[Ge(C2H3O2)2(OH)3]⁻ dissolved in water (trigonal bipyramidal, singlet, ligand bound by 2 carboxyl O; ligand, in any protonation state: acetate) was studied in ωB97M-V/SMD//B3LYP-D4 with no outer waters, where its min. Wiberg BO for Ge–O(carboxyl) equals 0.41, its Ge–O(ligand carboxyl) Wiberg bond order (max.) equals 0.49, its lowest Ge–OH Wiberg bond index equals 0.73 and its largest Ge–hydroxide Wiberg bond order equals 0.77.